We ran AM05 on LuYLiF₇ (space group Amm2, orthorhombic) and found that its calculated band gap is 5.97 eV.